Calculated properties

r2SCAN with HSE06 band edges run on Ga7AlAs8 [F-43m, no. 216], Zn at an interstitial site (Zn_i), ordered alloy (remark: a lower state may be missing; such peaks were too low in GaN) finished: emission peak energy for radiative hole capture in charge state +1 = 0.46 eV
r2SCAN ΔSCF on r2SCAN+rVV10 geometries run on bare TiN(100) surface, P atom (in C4H10O3P; bonded to 3 O and C) of reacted BuPO3H2 (split into C4H10O3P (on Ti) and H (on Ti)), coverage = 0.56/nm2 (remark: not checked against measurements; other products may be lower) finished: initial-state part of the P 2p3/2 shift (relative to P bonded to 3 O and C in gaseous BuPO3H2, after adding the adsorbate-free surface's work function) = -0.90 eV
DFT (r2SCAN) run on theta-Al2O3, Si on the Al site adjacent to Hf on the Al site (Si_Al–Hf_Al), charge -2, Cs symmetry, atom: the defect's Si, with 4 O as neighbours finished: Einstein frequency along the stiffest axis (all other atoms fixed) = 525 cm-1, Einstein-oscillator wavenumber ν̃_E for one atom vibrating along its second-stiffest axis in an otherwise rigid lattice = 483 cm-1, lowest principal Einstein frequency of the atom with the rest of the lattice held fixed = 471 cm-1
r2SCAN+rVV10 run on Ta2O5 (amorphous, 4.7 surface OH per nm²), C atom (in C7H12HfNO; bonded to H, 2 C and Hf; one of 5 alike) of the adsorbed product of the step O-Hf(C5H5)(NMe2)2* + H2O → O-Hf(C5H5)(NMe2)(OH)* + HNMe2 (earlier: HfCp(NMe2)3 binds at O-H and loses NMe2 as HNMe2), coverage = 0.79/nm2 (remark: one small patch, and a learned potential made the glass; the surface is metastable, as it has a lower form; the product may have lower forms) finished: bond length d(C-H) = 1.08 Å, shortest C-C bond distance = 1.41 Å, upper end of the C–C bond-length range = 1.42 Å, bond length d(C-Hf) = 2.49 Å, height above the topmost non-hydrogen atom of the adsorbate-free surface = 0.4 Å
harmonic transition-state theory on RPBE//rev-vdW-DF2 run on the reaction MoO2Cl2* → MoO2Cl* + Cl* on Si-terminated tetragonal MoSi2(112) precovered with 4.0 N(CH3)2 per nm², 1.24 nm² cell (remark: the saddle has no imaginary mode on a rigid slab; the surface itself rearranges; any barrier to entering the layer is left out; may be too fast, as any rise to the separated fragments isn't counted) finished: log10 of the reactive sticking coefficient at 300 °C, neglecting site blocking by the layer = -7.8
rev-vdW-DF2 run on AbA-BcB-AbA-CaC-AcA-stacked 5-layer MoS2, stacking written from the bottom layer up, anion sites capitalized (remark: not checked against measurements; this method probably binds layers somewhat too strongly) finished: layer-layer binding energy per vdW interface = 22.69 meV/Å²
r2SCAN+rVV10 run on layered hexagonal (held flat) AlN with Be on 4.17% of the cation sites and Ge on 4.17% of the cation sites, stress-free, one quasi-random Al44Be2Ge2N48 cell (remark: not checked against measurements) finished: energy relative to the wurtzite-type (B4) structure = 246.4 meV per formula unit
LAK with a full core hole on r2SCAN geometries run on amorphous Ga-Zn oxide (Ga:Zn = 1:5), O atom (neighbours Ga at 1.88 Å (which has 4 O), Zn at 2.01 Å (4 O), Zn at 2.06 Å (4 O), Zn at 2.17 Å (4 O)), defect-free, quenched sample 1, 1 eV broadening, energy scale calibrated to ZnO's measured peak (remark: not checked against measurements; a learned potential made the glass) finished: oxygen K-edge photoabsorption cross section at peak 1 of 2 = 1.06 Mb, X-ray absorption cross-section σ at the 2nd of 2 O K-edge peaks = 0.94 Mb